- LiI (space group P6_3/mmc): HSE06+D3(BJ) elastic Debye temperature θD 220.8 K [experiment: LiI (rock salt, Fm-3m): Debye temperature = 179.8 K (single crystal, 295 K, from elastic constants, from Hill average velocities, ultrasonic pulse)]
- MnRhCoAl (space group P42/mmc): DFT-LDA total magnetic moment per atom 1.01 μB per atom
- Sc5Ag4Al (space group P4/mmm): OFR2 formation energy -0.32 eV per atom
- Nb2Rh2InSb (space group I-42d): r2SCAN meta-GGA directionally averaged hole effective mass (harmonic mean) 0.295 m_e, modulus of rigidity (Hill average) 67.34 GPa, Hill Young's modulus EH 178.1 GPa, elastic constant C11 253.4 GPa, elastic constant C12 123.7 GPa
- C4H8N2S3 (space group P2_1), at 3 GPa: r2SCAN+D4 volume per atom 9.7 Å³ per atom
- EuHCl (space group P4/nmm): DFT (PBEsol) largest local magnetic moment (spin contribution) 6.635 μ_B
- Ti3C (space group Cmcm): r2SCAN+rVV10 (remark: doubtful: it includes the strain energy of another functional's geometry) formation energy -0.43 eV per atom
- CoAg3C6N6 (space group P-31m): DFT (PBEsol) (remark: doubtful: two programs disagree under PBEsol) directionally averaged hole effective mass (harmonic mean) 1.085 m_e